According to r²SCAN + one-dimensional multiphonon theory with HSE06 coupling, N at an interstitial site in monoclinic zirconium(IV) oxide in P2₁/c, #14 (total magnetization (μB): 1 for q = 0, 0 for q = -1, metastable minimum for q = 0) (remark: one charge is never the lowest (negative U); the host also self-traps holes; from an extrapolated curve; other routes probably dominate; near or past the s-wave limit, so it only shows fast capture; depends on where the coupling is taken; such values missed their lab check badly, and real capture can be far faster) has a direct multiphonon-emission cross section for valence-band hole capture at 300 K, q = -1 of 1.4e-14 cm².
At the DD-PBE0 on HSE06 geometries level, a defect pair of Zn substituting for Al and C substituting for O in corundum (aluminum(III) oxide) (charge 0, spin 1/2, about C1 symmetry, nucleus: C with 1 O at 1.57 Å and 3 Al at 1.94 to 2.04 Å, part of the defect and with the most spin) (remark: this charge is never the stable one) shows an isotropic ¹³C hyperfine coupling constant of 69.6 MHz, a dipolar ¹³C hyperfine coupling constant T (A∥ = a_iso + 2T) of 72.0 MHz and a local spin population from Voronoi analysis of 0.696 electrons.
At the DFT (r2SCAN) level, a defect pair of a substitutional Ga impurity and a substitutional C impurity in Ge (germanium) (using measured cell parameters, net charge -1) shows an avg. Bader charge (3 Ge sites, 2.6 Å from defect center) of 0.35 e, an avg. Bader charge (3 Ge sites, 3.1 Å from defect center) of -0.10 e, an avg. Bader charge (5 Ge sites, 4.0 Å from defect center) of -0.02 e, an avg. Bader charge (2 Ge sites, 4.2 Å from defect center) of -0.01 e, an avg. Bader charge (3 Ge sites, 4.3 Å from defect center) of -0.01 e and an avg. Bader charge (3 Ge sites, 4.7 Å from defect center) of -0.02 e.
According to B3LYP-D4/C-PCM, the first intermediate in the aqueous cleavage of the Hf-N bond of Hf(OH)3-NHHf(OH)3 (a cluster model of the oxidised surface of a nitride of Hf) by H3PO4 (3 further explicit waters, etchant at 1 mol/L, a path on which the metal first binds the new group; at this point: with the bond whole and a new group other than water on the metal) has a Hf–N distance to the leaving group of 2.255 Å.